First-principles data

Q: What does r2SCAN meta-GGA give for Sr$_{4}$Cu$_{2}$O$_{7}$ in P2$_{1}$/c?
A: The polaron mass for electrons is 5.1 m_0.

Q: What does r2SCAN meta-GGA give for the 193Ir Mössbauer effect in FeIrS$_{4}$ in P2$_{1}$/c?
A: The ΔE$_{Q}$(Ir) is -0.70 mm/s, the Ir-site V$_{zz}$ is -4.09 ×10²¹ V/m² and the EFG asymmetry parameter η at the Ir site is 0.82.

Task: estimate the r²SCAN+rVV10 result for a film of wurtz-stannite AgCd$_{2}$GaS$_{4}$(100) on trigonal BiPO$_{4}$(10$\bar{1}$0).
Answer: work per unit area to separate the interface into two free surfaces 0.90 J m⁻² and interface dipole Δ -0.04 eV

Task: estimate the HSE06 hybrid DFT result for K$_{3}$BaAc$_{2}$O$_{6}$ in C2/m.
Answer: largest unsigned sphere-projected magnetic moment among oxygen sites 0.42 μB

Q: What does r²SCAN+rVV10 give for Pn-3m SiC2N4(110) on Pm-3m K3AuO(110)?
A: The shortest film–substrate distance is 1.30 Å.

Q: What does r2SCAN meta-GGA give for RbMn3FeO8 in Cm?
A: The Néel temperature is 125 K, the mean-field ordering temperature is 289 K, the Weiss constant θ is -282 K, the energy span of the magnon dispersion is 63 meV, the spin-wave velocity v$_{sw}$ (maximum) is 12 km s⁻¹ and the minimum magnon velocity v$_{min}$ is 2.3 km s⁻¹.

Q: What does r2SCAN meta-GGA give for SrPtAgGa2 in P4/nmm?
A: The Pt-site V$_{zz}$ is -1.87 ×10²¹ V/m² and the EFG asymmetry parameter η at the Pt site is 0.00.

Task: estimate the HSE06+SOC result for electrons in WNiP2 in P63/mmc.
Answer: Seebeck coefficient at 600 K and a carrier concentration of 1e+18 cm⁻³ -6 μV/K, Seebeck coefficient at 600 K and a carrier concentration of 1e+19 cm⁻³ -6 μV/K and Seebeck coefficient at 600 K and a carrier concentration of 1e+20 cm⁻³ -6 μV/K